Calculated properties

beta-silicon nitride (space group P6$_{3}$/m), vacant N site (Va$_\text{N}$), N site, CN = 3 (Si), d$_{avg}$ = 1.74 Å, M = 0 μB (q = -1), 1 μB (q = -2), metastable at q = -2 | r²SCAN (remark: this method missed its lab check) | (-1/-2) defect level above the top of the valence band: 4.32 eV | (-1/-2) defect level below the bottom of the conduction band: 0.67 eV
CuAu-I ordered In$_{0.5}$Ga$_{0.5}$As, Ga antisite on the As site (Ga$_\text{As}$), total spin moment of 0 μB in the 0 charge state and 1 μB in the -1 charge state | HISS (remark: this method missed its lab check) | (0/-1) defect level above the top of the valence band: 0.68 eV | (0/-1) defect level below the bottom of the conduction band: 0.26 eV
MgO (magnesium oxide) (space group Fm$\bar{3}$m), Rh-for-Mg substitution (Rh$_\text{Mg}$) | DD-RSH-CAM (remark: less sure for a partly filled d or f shell; the carriers may be the host's own; a charge may not be stable; the host's gap may be too wide) | (+3/+2) defect level above the top of the valence band: 0.49 eV | (+3/+2) defect level below the bottom of the conduction band: 8.04 eV
zinc-blende aluminum phosphide (space group F$\bar{4}$3m), F-for-P substitution (F$_\text{P}$) | r2SCAN with HSE06 band edges (remark: a charge may not be stable) | (+2/+1) defect level above the top of the valence band: 1.19 eV | (+2/+1) defect level below the bottom of the conduction band: 1.09 eV | (+1/0) defect level above the top of the valence band: 1.22 eV | (+1/0) defect level below the bottom of the conduction band: 1.06 eV
Pd on W's site in free-standing monolayer 2H-WSe2 | r2SCAN+rVV10 + SOC (remark: such values missed their lab check) | (-1/-2) defect level above the top of the valence band: 1.86 eV | (-1/-2) defect level below the bottom of the conduction band: -0.45 eV | charge-state transition energy E(-1/-2) on the absolute vacuum scale: -3.23 eV
B-Ta2O5 (space group C2/c), interstitial Ru | DD-RSH-CAM (remark: a lower state may be missing; less sure for a partly filled d or f shell; this method missed its lab check) | (+5/+4) defect level above the top of the valence band: 1.89 eV | (+5/+4) defect level below the bottom of the conduction band: 3.76 eV | (+4/+3) defect level above the top of the valence band: 2.57 eV | (+4/+3) defect level below the bottom of the conduction band: 3.08 eV | (+3/+2) defect level above the top of the valence band: 2.96 eV | (+3/+2) defect level below the bottom of the conduction band: 2.69 eV
hexagonal lanthanum oxide, Pd-for-La substitution (Pd$_\text{La}$) | DD-RSH-CAM (remark: less sure for a partly filled d or f shell; r2SCAN misplaces the host's 4f levels; a charge may not be stable; the host's gap may be too wide) | (-1/-2) defect level above the top of the valence band: 3.82 eV | (-1/-2) defect level below the bottom of the conduction band: 2.46 eV | (-2/-3) defect level above the top of the valence band: 4.05 eV | (-2/-3) defect level below the bottom of the conduction band: 2.24 eV
diamond-cubic germanium, Cr substitutional (Cr$_\text{Ge}$), total spin moment of 3 μB in the -1 charge state and 4 μB in the -2 charge state | HSE06 (remark: this level is far from its measurements) | (-1/-2) defect level above the top of the valence band: 0.76 eV | (-1/-2) defect level below the bottom of the conduction band: 0.04 eV; vs lab value: Ge (Fd-3m): defect level above the valence band = 0.07 eV (for Cr, double acceptor, first ionization), defect level below the conduction band = 0.364 eV (single crystal, for Cr, substitutional, acceptor 2-/3-, apparent activation energy, DLTS)